reaction Rh(CH2CHCHCH2)(Cp)* → Rh(CH2CHCCH2)(Cp)* + H* on Rh(211) precovered with 7.9 O per nm², slab area 1.78 × 10⁻¹⁴ cm² per cell
functional: harmonic transition-state theory on RPBE//rev-vdW-DF2
remark: the surface itself rearranges; the layer rearranges into a higher form than its reference, and a lower one may exist; may be too fast, as any rise to the separated fragments isn't counted
log10 of the reaction probability per collision from the gas (300 °C, if the layer doesn't block it): -16.8

the reaction N2H4* → NH2NH* + H* on Ru(10-15) precovered with 1.8 (EtCp) per nm², 1.69 nm² cell
functional: harmonic transition-state theory on rev-vdW-DF2
remark: this method missed its lab check on clean surfaces' barriers; any barrier to entering the layer is left out
log10 of the reaction probability per collision from the gas (300 °C, if the layer doesn't block it): 0.0